* Zr$_4$AgCu [Cmmm]: MACE-MPA-0 (machine-learned potential) formation energy -0.10 eV per atom
* Al$_5$Bi$_2$As$_2$Sb [R3m]: r2SCAN formation energy -0.25 eV per atom
* Zr$_4$Bi$_3$AsSe$_4$ [Cm]: r2SCAN formation energy -0.98 eV per atom
* TaCr$_7$ [I4/mmm]: PBEsol formation energy 0.06 eV per atom
* AlInSbBi [Pmm2]: PBEsol formation energy 0.01 eV per atom
* GaBrI$_2$ [Cm]: rSCAN (remark: doubtful: it includes the strain energy of another functional's geometry) formation energy -0.85 eV per atom
* V4Fe3Co3Al2 [I4/mmm]: optPBE-vdW formation energy -0.30 eV per atom
* Sn$_3$Si$_4$C$_3$ [R3m]: mBEEF (remark: doubtful: it includes the strain energy of another functional's geometry) formation energy 0.64 eV per atom